First-principles data

| Compound | Space group | Functional | Remark | Result |
|---|---|---|---|---|
| As2Nb3P2Ta | Cm, monoclinic | PET-OMAD-S (machine-learned potential) | - | G_H 88.25 GPa; VRH-averaged elastic modulus E 226.1 GPa; VRH Poisson's ratio 0.281 |
| N2SSeTa2 | P4mm, tetragonal | r2SCAN meta-GGA | - | G_H 64.80 GPa; VRH-averaged elastic modulus E 175.9 GPa; alloy formation enthalpy from the P4/nmm parent compounds TaNS and TaNSe 9.029 meV per atom; VRH Poisson's ratio 0.358; speed of sound (longitudinal, polycrystalline) 5.311 km/s; transverse sound velocity v_t of the polycrystalline aggregate 2.500 km/s |
| AlInN10Sc6Y2 | P1, triclinic | PET-OMAD-S (machine-learned potential) | - | G_H 123.9 GPa; VRH-averaged elastic modulus E 303.1 GPa; maximum phonon frequency at Γ (simulation cell) 637.2 cm⁻¹; alloy formation enthalpy from the Cm parent compounds YSc3InN5 and YSc3AlN5 4.838 meV per atom; VRH Poisson's ratio 0.223; speed of sound (longitudinal, polycrystalline) 8.189 km/s |
| Ru2PtNi2Al5 | P4/mmm | PET-OMat-S (machine-learned potential) | - | G_H 81.24 GPa; VRH-averaged elastic modulus E 210.9 GPa; single-crystal elastic constant C11 237.4 GPa; single-crystal elastic constant C12 146.2 GPa; single-crystal elastic constant C13 129.6 GPa; single-crystal elastic constant C33 285.6 GPa |
| AlGaIn2Sb4 | Pmm2, orthorhombic | DFT-LDA | - | G_H 25.85 GPa; VRH-averaged elastic modulus E 66.34 GPa; VRH Poisson's ratio 0.283; calculated Vickers hardness (empirical relation) 3.904 GPa; speed of sound (longitudinal, polycrystalline) 3.953 km/s; transverse sound velocity v_t of the polycrystalline aggregate 2.174 km/s |
| HfO3Zn | R3c, rhombohedral | MACE-MPA-0 (machine-learned potential) | doubtful | G_H 86.80 GPa; VRH-averaged elastic modulus E 225.4 GPa; single-crystal elastic constant C11 348.5 GPa; single-crystal elastic constant C12 169.3 GPa; single-crystal elastic constant C13 122.6 GPa; single-crystal elastic constant C33 219.7 GPa |
| AlInO3 | R32, rhombohedral | MACE-MPA-0 (machine-learned potential) | - | G_H 86.37 GPa; VRH-averaged elastic modulus E 224.4 GPa; single-crystal elastic constant C11 331.6 GPa; single-crystal elastic constant C12 156.4 GPa; single-crystal elastic constant C13 109.3 GPa; single-crystal elastic constant C33 277.4 GPa |
| In3O6Sc | R3, rhombohedral | SevenNet-l3i5 (machine-learned potential) | - | G_H 61.15 GPa; VRH-averaged elastic modulus E 162.2 GPa; single-crystal elastic constant C11 259.4 GPa; single-crystal elastic constant C12 136.3 GPa; single-crystal elastic constant C13 105.7 GPa; single-crystal elastic constant C33 205.7 GPa |